First-principles data

[r²SCAN] Sc2Co2Sn2C (space group C2/m): Fermi-level density of states = 0.62 per eV per atom
[r²SCAN] Cu4 In1 Zr1 (space group F-43m): ħω_p = 3.81 eV, root-mean-square Fermi velocity = 3.94 ×10⁵ m/s, ρ0 × λ = 14.0 ×10⁻¹⁶ Ω m²
[r²SCAN] SrCu2P4 (space group Fddd): 3d orbital population per Cu atom (occupied states) = 9.7, centroid of the occupied Cu 3d PDOS (EF = 0) = -3.69 eV, 3p orbital population per P atom (occupied states) = 3.9, centroid of the occupied P 3p PDOS (EF = 0) = -4.56 eV
[r2SCAN+rVV10] I1 N1 Rb3 (space group P-1): N-projected spin moment magnitude from a calculation with spin-orbit coupling = 0.19 Bohr magnetons, total spin magnetic moment with spin-orbit coupling = 0.58 μB per formula unit
[r²SCAN] Ba1 Br2 C1 N2 Sr1 (space group Cm): formation energy per atom = -1.64 eV atom⁻¹
[r²SCAN] Cr1 Pa1 Se4 (space group C2/c): formation energy per atom = -1.18 eV atom⁻¹
[r2SCAN+U] ZnMn2O6 (space group P-31m): magnetic moment = 0.44 μB per atom
[r²SCAN] ScPtZn2 (space group Pmmn): C44 = 78.2 GPa, C55 = 28.4 GPa, C66 = 56.7 GPa
[r2SCAN+U] Fr2KPuBr6 (space group Fm-3m): EFG Vzz (Fr) = 0.035 ×10²¹ V/m², EFG asymmetry parameter η at the Fr site = 0.00, EFG Vzz (K) = -0.116 ×10²¹ V/m², EFG asymmetry parameter η at the K site = 0.00, unsigned quadrupole coupling constant (QCC) of K = 0.169 MHz, highest nuclear quadrupole resonance frequency of potassium = 0.085 MHz
[r²SCAN] Ge1 Ho1 Pd2 (space group Pnma) (remark: metallic, and in good metals electrons carry most of the heat): B/G = 2.76, longitudinal speed of sound = 4.32 km s⁻¹, transverse elastic wave velocity vt = 2.14 km s⁻¹, mean sound speed = 2.40 km s⁻¹, θD = 272 K, minimum lattice contribution to the thermal conductivity = 0.70 W/m·K
[r²SCAN] YPd4Ga8 (space group I4/mmm): ħω_p = 4.65 eV, root-mean-square Fermi velocity = 7.14 ×10⁵ m/s, ρ0 × λ = 17.3 ×10⁻¹⁶ Ω m², lowest free-carrier plasma energy = 4.14 eV, highest plasma frequency ωp in any direction = 4.89 eV, resistivity–mean free path product along the best axis = 16.0 ×10⁻¹⁶ Ω m²
[r2SCAN+rVV10] Se1 Y3 (space group R-3m): log-log slope of magnetic moment versus volume = 0.07, B = 53.9 GPa
[r²SCAN] Ni (space group I4/mmm): average volume of nickel atoms by Bader partitioning = 10.6 Å³
[r²SCAN] Al1 Ga1 O6 Te1 (space group P42nm): EFG Vzz (Ga) = -1.79 ×10²¹ V/m², EFG asymmetry parameter η at the Ga site = 0.99, unsigned quadrupole coupling constant (QCC) of Ga = 7.39 MHz, highest nuclear quadrupole resonance frequency of gallium = 4.26 MHz, EFG Vzz (Al) = -0.69 ×10²¹ V/m², EFG asymmetry parameter η at the Al site = 0.01
[r²SCAN] VCu3Au4 (space group Pmma): magnetic moment = 0.00 μB per atom
[r²SCAN] Co1 Mn3 (space group P4/mmm): 400–700 nm absorption cross section per volume of a sphere in water in the small-particle limit = 10 μm²/μm³, 700–1350 nm absorption cross section per volume of a sphere in water in the small-particle limit = 4.3 μm²/μm³